DFT results

[rev-vdW-DF2] H2* on Si-terminated RhSi(011) (MnP prototype, b < a < c) at a preadsorbed Cl coverage of 8.8 nm⁻², slab cell with a surface area of 1.58 nm²: shortest adsorbate-to-substrate H–Rh bond distance = 1.86 Å, length of the H–H bond in the adsorbed state = 0.83 Å